Computed values

1. Ir3 La2 Ru1 Sb4 (P4̄m2): r²SCAN mean interband ε2 from 800 to 2500 nm 23